crystal  space group  functional  remark  formation energy referenced to the Cm phases of CdZn3S3Se and CdHg3S3Se [meV atom⁻¹]
Hg3Zn3Cd2S6Se2  P1  PBE0  doubtful: it includes the strain energy of another functional's geometry  1.513
HgZn2CdS3Se  P1  r²SCAN  doubtful: it includes the strain energy of another functional's geometry  10.70